Computed values

When a neutral Ag vacancy (site 4 of 7) in Ag14GaSn in Amm2 (32-atom cell) is calculated with rMS-RPBEl, the electronic density of states near the Fermi level (within about 0.4 eV) is 0.289 states/eV per atom. We ran TM on a neutral Cu vacancy in AgCuAl6 in Fm-3m (32-atom cell) (remark: doubtful) and found that its electronic density of states near the Fermi level (within about 0.4 eV) is 0.396 states/eV per atom. When neutral antisite Ir on the Ge sublattice in CaIr$_{2}$SiGe in No. 129 (30-atom simulation cell) is calculated with SG4, the electronic density of states near the Fermi level (within about 0.4 eV) is 0.418 states/eV per atom. When a Mn-for-Co substitution in La$_{2}$Co$_{2}$Si in No. 166 (1 out of 14) is calculated with r2SCAN, the electronic density of states near the Fermi level (within about 0.4 eV) is 0.885 states/eV per atom, the DOS spin polarization near E$_{F}$ is -12.18 %, the total magnetization of the cell is 10.82 μB and the highest spin moment of any atom is 3.129 μB.